DFT results

When the band of the Si-O stretch of OH bonded to Si (mixed with the motion of the slab's own bonds; bend of OH bonded to Si; 7 modes per cell) at the reacting site before the step Hf-O-H* + ZrCl4 → Hf-O-ZrCl3* + HCl (earlier: HfCl4 binds at O-H and loses Cl as HCl, then H2O replaces the grafted group's Cl with OH, releasing HCl (three times)) on SiO2(101) (α-cristobalite, 4.9 single silanols/nm²) (1.6 nm² per periodic cell) is calculated with rev-vdW-DF2, the avg. bond length (stretching bonds) is 1.634 angstrom.